First-principles data

Calculations on InGaO3 (R-3) (+2.4% biaxial strain in the (0001) plane) with DFT (PBEsol) yield a lattice constant a of 5.368 Å, a lattice constant c of 13.83 Å, a density of 6.714 g/cm³, a mean distance to the nearest neighbour of 2.014 Å, a shortest distance from Ga to its first shell of neighbours of 1.984 Å and a longest distance from Ga to its first shell of neighbours of 2.099 Å.
With DFT (PBEsol), we obtain for cubic AlAgCaLi (F-43m, cubic) (pressurized to 10 GPa) a lattice constant a of 6.421 Å, a density of 4.563 g/cm³, a mean distance to the nearest neighbour of 2.780 Å, a shortest distance from Li to its first shell of neighbours of 2.780 Å, a longest distance from Li to its first shell of neighbours of 2.780 Å and a change in volume of -14.19 %.
With DFT (PBE), we obtain for rhombohedral Ba2OTe (R-3m, rhombohedral) a lattice constant a of 4.383 Å, a lattice constant c of 22.49 Å, a density of 5.568 g/cm³, a mean distance to the nearest neighbour of 3.048 Å, a shortest distance from Te to its first shell of neighbours of 3.400 Å and a longest distance from Te to its first shell of neighbours of 3.400 Å.
Calculations on monoclinic Pb6SSe5 (C2/m, monoclinic) with DFT (PBE) yield a lattice constant a of 7.574 Å, a lattice constant b of 13.12 Å, a lattice constant c of 7.575 Å, a density of 7.817 g/cm³, a mean distance to the nearest neighbour of 3.059 Å and a β of the conventional cell of 109.5 °.
With DFT (PBEsol), we obtain for tetragonal ordered In0.5Ga0.5Te (I4/mcm, tetragonal) (uniaxially strained by +0.8% along [001]) a lattice constant a of 8.243 Å, a lattice constant c of 6.732 Å, a density of 6.386 g/cm³, a mean distance to the nearest neighbour of 2.837 Å, a shortest distance from In to its first shell of neighbours of 3.366 Å and a longest distance from In to its first shell of neighbours of 3.472 Å.
With r2SCAN meta-GGA, we obtain for tetragonal ZnPb2Te3 (I4/mmm, tetragonal) (pressurized to 1 GPa) a lattice constant a of 4.498 Å, a lattice constant c of 18.33 Å, a density of 7.721 g/cm³, a mean distance to the nearest neighbour of 2.881 Å, a shortest distance from Te to its first shell of neighbours of 2.720 Å and a longest distance from Te to its first shell of neighbours of 3.181 Å.
Calculations on β-Sc with DFT (PBE) yield a lattice constant a of 3.674 Å, a density of 3.010 g/cm³ and a mean distance to the nearest neighbour of 3.182 Å. Experiment gives Sc (Im-3m) a = 3.752 Å (β, bcc, 1623 K). Experiment gives Sc (hcp, P63/mmc) a density of 3 g/cm³.
Calculations on orthorhombic ZnNiMg (Imma, orthorhombic) (pressurized to 6 GPa) with DFT (PBEsol) yield a lattice constant a of 4.826 Å, a lattice constant b of 4.981 Å, a lattice constant c of 6.670 Å, a density of 6.147 g/cm³, a mean distance to the nearest neighbour of 2.519 Å and a shortest distance from Ni to its first shell of neighbours of 2.406 Å.
Calculations on hexagonal TiTaN2 (P-6, hexagonal) with DFT (PBEsol) yield a lattice constant a of 5.112 Å, a lattice constant c of 5.674 Å, a density of 9.964 g/cm³ and a mean distance to the nearest neighbour of 2.053 Å.
With DFT (PBEsol), we obtain for trigonal Ga3PAs2 (P3m1, trigonal) a lattice constant a of 3.949 Å, a lattice constant c of 9.672 Å, a density of 4.957 g/cm³ and a mean distance to the nearest neighbour of 2.400 Å.
Calculations on SnWO5 (I4mm) with DFT (PBE) yield a lattice constant a of 5.331 Å, a lattice constant c of 9.370 Å, a density of 4.771 g/cm³ and a mean distance to the nearest neighbour of 1.867 Å.
With DFT (PBE), we obtain for tetragonal BiCuOTe (P4/nmm, tetragonal) ((001) in-plane biaxial strain of +0.5%) a lattice constant a of 4.081 Å, a lattice constant c of 9.680 Å, a density of 8.572 g/cm³, a mean distance to the nearest neighbour of 2.525 Å, a shortest distance from Bi to its first shell of neighbours of 2.378 Å and a longest distance from Bi to its first shell of neighbours of 2.378 Å. In experiments on unstrained BiCuOTe (tetragonal layered, P4/nmm), a = 4.038, c = 9.518 Å (XRD refinement).